Computed values

## Sc4In2O in #139
r²SCAN results
remark: metallic, and in good metals electrons carry most of the heat
ratio of bulk modulus to shear modulus: 1.92
longitudinal speed of sound: 5.35 km s⁻¹
transverse speed of sound: 2.97 km s⁻¹
average acoustic velocity: 3.31 km s⁻¹
Θ_D: 360 K
lower limit of lattice thermal conductivity: 0.84 W/m-K

## ScPtGe in #189
r²SCAN results
interband ε_2 at 0.5 eV: 7.7
interband ε_2 at 0.75 eV: 6.8
interband ε_2 at 1 eV: 18
interband ε_2 at 1.25 eV: 23
interband ε_2 at 1.5 eV: 26
interband ε_2 at 2 eV: 16

## Ba2Ag3AuIn4 in #115
r²SCAN results
unscreened Drude ħω_p: 4.35 eV
minimum unscreened plasma energy over polarizations: 2.62 eV
lowest plasmon energy: 9.25 eV
plasmonic quality factor −ε_1/ε_2 at 633 nm: 1.0
solar absorptance α_s (opaque): 32 %
T_vis of a 10 nm film: 39 %

## Rh5PdSn3 in P63/mcm
r²SCAN results
volume-normalised absorption cross-section of a small spherical particle in water over 400–700 nm: 18 μm²/μm³
volume-normalised absorption cross-section of a small spherical particle in water over 700–1350 nm: 5.0 μm²/μm³